Calculated properties

r2SCAN meta-GGA gives barium zinc oxide (BaZnO2) (R-3m, no. 166) a splitting of the top two valence bands of 0.00 eV.

r2SCAN meta-GGA gives Na2LiPaS4 (P2/m, no. 10) a splitting of the top two valence bands of 0.14 eV.

r2SCAN+rVV10 gives NaLiBrCl (P63mc, no. 186) a splitting of the top two valence bands of 0.00 eV.

r2SCAN meta-GGA predicts that Ba3Pb2MgO6 (P-3m1) has a splitting of the top two valence bands of 0.07 eV.

r2SCAN meta-GGA predicts that Li2LaAlO4 (I-42m, no. 121) has a splitting of the top two valence bands of 0.27 eV.

r2SCAN+rVV10 gives C15H9Br3N2O2 (P1) a splitting of the top two valence bands of 0.03 eV.

r2SCAN meta-GGA predicts that zinc succinate (ZnH4C4O4) (C2/c, no. 15) has a splitting of the top two valence bands of 0.00 eV.

r2SCAN meta-GGA predicts that Li3Mg2F7 (Cmc21, no. 36) has a splitting of the top two valence bands of 0.00 eV.

r2SCAN+rVV10 predicts that K2TlInCl6 (R3, no. 146) has a splitting of the top two valence bands of 0.91 eV.

r2SCAN meta-GGA predicts that Li4RaP2 (R-3m, no. 166) has a splitting of the top two valence bands of 0.00 eV.

r2SCAN meta-GGA predicts that Y3Sb5O12 (I-43m) has a splitting of the top two valence bands of 0.00 eV.

r2SCAN meta-GGA predicts that RaSc2F8 (C2, no. 5) has a splitting of the top two valence bands of 0.07 eV.